Simulation summary

Task: estimate the revPBE result for Cu$_2$GePBi in P4mm, No. 99.
Answer: average DOS within approximately ±0.2 eV of the Fermi level 0.335 states/eV per atom